Simulation summary

* non-crystalline InGaZnO₄ formed by cooling at 3 kelvin per picosecond, O atom (bonded to 1 In, 2 Ga and 1 Zn; 3.57 Å from the defect) at an O vacancy (charge 0; the missing O was bonded to 1 In, 1 Ga and 2 Zn; nearest metals Zn at 1.4 Å, Zn at 1.7 Å, In at 2.3 Å, Ga at 2.7 Å and Ga at 3.1 Å): LAK on r2SCAN geometries (remark: such values missed their lab check; a learned potential made the glass; includes a lasting rearrangement of the glass) NQCC C_Q for ¹⁷O 3.38 MHz